Simulation summary

In<sub>2</sub>Zr<sub>6</sub>N [Fm-3m] | DFT (r2SCAN) | n(N 2p) per atom summed over filled states 4.1 | barycentre of the filled part of the N 2p band referenced to the Fermi energy -4.88 eV
Cr2Ni3Pt3 [Pmmm] | DFT (r2SCAN) | n(Cr 3d) per atom summed over filled states 4.9 | barycentre of the filled part of the Cr 3d band referenced to the Fermi energy -2.34 eV | n(Ni 3d) per atom summed over filled states 8.8 | barycentre of the filled part of the Ni 3d band referenced to the Fermi energy -1.86 eV | n(Pt 5d) per atom summed over filled states 9.0 | barycentre of the filled part of the Pt 5d band referenced to the Fermi energy -4.00 eV
Y6Fe [Pnma] | DFT (r2SCAN) | n(Y 4d) per atom summed over filled states 2.0 | barycentre of the filled part of the Y 4d band referenced to the Fermi energy -1.17 eV | n(Fe 3d) per atom summed over filled states 7.0 | barycentre of the filled part of the Fe 3d band referenced to the Fermi energy -1.63 eV
Ca<sub>6</sub>Te<sub>5</sub> [C2/m] | r2SCAN+rVV10 | n(Te 5s) per atom summed over filled states 1.9 | mean energy of the filled tellurium 5s states measured from the valence band edge -11.70 eV | n(Te 5p) per atom summed over filled states 5.4 | mean energy of the filled tellurium 5p states measured from the valence band edge -3.27 eV